Computed values

We ran PBE on tetragonal In<sub>5</sub>P<sub>4</sub>As in #82 (at p = 2 GPa) and found that its lattice parameter along the a axis is 9.371 Å, its c is 5.928 Å, its theoretical density is 4.931 g/cm³, its mean NN distance is 2.557 Å, its minimum first-shell distance around In is 2.549 Å and its d<sub>max</sub> from In to its first coordination shell is 2.627 Å.